{"compound": "LiYMo3O8", "space_group": "No. 156", "method": "r2SCAN+U", "EFG tensor eigenvalue Vzz for Li [×10²¹ V/m²]": -0.12, "ηQ(Li)": 0.05, "unsigned quadrupole coupling constant (QCC) of Li [MHz]": 0.116, "Li NQR frequency ν_NQR (highest line) [MHz]": 0.058, "EFG tensor eigenvalue Vzz for Y [×10²¹ V/m²]": -2.75, "ηQ(Y)": 0.51}